formula & symmetry & case & method & remark & surface energy [J/m2] \\
\hline
AgCsO(101) slab & I4/mmm, #139 & - & DFT (r2SCAN) & - & 0.29 \\
RbLi2BO3 & Pnma & (011) surface & r²SCAN+rVV10 & - & 0.59 \\
KNiPO4 & Pna21 & (110) surface & r²SCAN+U & - & 0.60 \\
Co8Hf3Sc(01-12) slab & R3m, #160 & - & DFT (r2SCAN) & - & 2.56 \\
Re2Ho2C3(001) slab & C2/m, #12 & - & DFT (r2SCAN) & - & 1.82 \\
AlGa2P3(116) slab & I-4m2, #119 & - & DFT (r2SCAN) & - & 0.96 \\
Nb6Mg3O11(10-10) slab & P-3m1, #164 & - & DFT (r2SCAN) & - & 1.76 \\
Ga16Au10Na5(11-20) slab & P6_3/m, #176 & - & DFT (r2SCAN) & - & 0.77 \\
Cd2Au3K(311) slab & Cmcm, #63 & - & DFT (r2SCAN) & - & 0.57 \\
cadmium pyrophosphate(021) slab & P-1, #2 & - & r²SCAN+rVV10 & perhaps lowered by a distortion & 0.72 \\
hexagonal zirconium monoxide(10-11) slab & - & - & DFT (r2SCAN) & - & 1.68 \\
Al2SeS & P3m1 & (11-20) surface & r²SCAN+rVV10 & - & 0.35 \\
ThBa2S4(110) slab & Pbam, #55 & - & r²SCAN+rVV10 & - & 0.68 \\
ordered AgInTe0.5S1.5(20-1) slab & C2, #5 & - & DFT (r2SCAN) & - & 0.35 \\
PtNiGe2(011) slab & P2_1/m, #11 & spin polarization neglected & DFT (r2SCAN) & - & 1.14 \\
IrLaPO(001) slab & P4/nmm, #129 & - & DFT (r2SCAN) & - & 1.12 \\
TaHf3N2(010) slab & Cmcm, #63 & - & DFT (r2SCAN) & - & 2.46 \\
Cd5Li2O5(100) slab & Amm2, #38 & - & DFT (r2SCAN) & - & 0.90 \\
orthorhombic beryllium silicon nitride(010) slab & Pna2_1, #33 & - & DFT (r2SCAN) & - & 2.57 \\
jeppeite (potassium hexatitanate) & - & (010) facet & DFT (r2SCAN) & - & 0.83 \\
WTa12O33(40-3) slab & C2, #5 & - & r²SCAN+rVV10 & may be polar & 1.52 \\
HgAg2GeTeSe3(101) slab & P1, #1 & - & r²SCAN+rVV10 & may be polar & 0.42 \\
Fe7Ge(116) slab & I4/mmm, #139 & - & DFT (r2SCAN) & - & 2.18 \\
Hf4C2N & C2/m & (001) surface & DFT (r2SCAN) & - & 2.08 \\